First-principles data

Within SevenNet-l3i5 (machine-learned potential), AlGaTeO6 [P-421m] is found to have an enthalpy of formation of -1.80 eV per atom.
AlGaAsSb [R3m] was studied in DFT-r2SCAN (remark: doubtful: it includes the strain energy of another functional's geometry), where its enthalpy of formation equals -0.37 eV per atom.
Within optB88-vdW, GeSi5 [Imm2] (remark: doubtful: it includes the strain energy of another functional's geometry) is found to have an enthalpy of formation of 0.01 eV per atom.
Within PBE+D3(BJ), a 2D sheet of Mo3S4Te2 [Cm] (1-layer) is found to have an enthalpy of formation of -0.62 eV per atom.
ZnMgO2 [Cm] was studied in DFT-PBE, where its enthalpy of formation equals -2.06 eV per atom.
PdTiSi2 [Pmn21] was studied in DFT-PBE, where its enthalpy of formation equals -0.51 eV per atom.
Within PBE+D3(BJ), a 2D sheet of gamma-InSe (1-layer) is found to have an enthalpy of formation of -0.41 eV per atom.
Cd6Te3S2Se [Cm] was studied in DFT-PBEsol, where its enthalpy of formation equals -0.46 eV per atom.
ZnMgCl4 [Pc] was studied in DFT-r2SCAN, where its enthalpy of formation equals -1.70 eV per atom.
Sn4GeSi3 [Pm] was studied in SevenNet-l3i5 (machine-learned potential), where its enthalpy of formation equals 0.12 eV per atom.
Within PET-MAD-S 1.6 (machine-learned potential), AlScGa2In4N8 [C2] is found to have an enthalpy of formation of -0.62 eV per atom.
Within DFT-PBEsol, In2BAs3 [P3m1] is found to have an enthalpy of formation of 0.18 eV per atom.
Within r2SCAN+D4, cubic ZnS (remark: doubtful: it includes the strain energy of another functional's geometry) is found to have an enthalpy of formation of -1.03 eV per atom. As measured, it has a formation enthalpy of -206 kJ/mol, or -1.068 eV/atom (sphalerite, 298 K).
Tl9Sb2AsS9 [P3m1] was studied in DFT-PBE, where its enthalpy of formation equals -0.33 eV per atom.
Within PBE+D4, In3P2As [I-4m2] (remark: doubtful: it includes the strain energy of another functional's geometry) is found to have an enthalpy of formation of -0.21 eV per atom.
Within DFT-PBE, In2Ga2AsSb3 [Cm] (remark: doubtful: it includes the strain energy of another functional's geometry) is found to have an enthalpy of formation of -0.15 eV per atom.
Within SevenNet-l3i5 (machine-learned potential), GeSb2Se4 [R3m] (remark: doubtful: it includes the strain energy of another functional's geometry) is found to have an enthalpy of formation of -0.24 eV per atom.
ThGeSe [I4/mmm] was studied in SCAN (remark: doubtful: it includes the strain energy of another functional's geometry), where its enthalpy of formation equals -1.42 eV per atom.
Within DFT-PBE, B2 RuSi is found to have an enthalpy of formation of -0.63 eV per atom. Experiment gives RuSi (phase not stated) a formation enthalpy of -84.5 kJ/mol (298 K).
Within r2SCAN+D3(BJ)-ATM, In2Cu3ScO6 [C2/m] is found to have an enthalpy of formation of -1.74 eV per atom.
MnVP [P4/nmm] was studied in MACE-MPA-0 (machine-learned potential), where its enthalpy of formation equals -0.68 eV per atom.
Within DFT-PBEsol, SnGe3O8 [C2] is found to have an enthalpy of formation of -1.58 eV per atom.
PbSnCs2I6 [Pmn21] was studied in revPBE (remark: doubtful: it includes the strain energy of another functional's geometry), where its enthalpy of formation equals -1.06 eV per atom.
CaPbMg4S6O24 [P-3] was studied in LAK (remark: doubtful: it includes the strain energy of another functional's geometry), where its enthalpy of formation equals -2.18 eV per atom.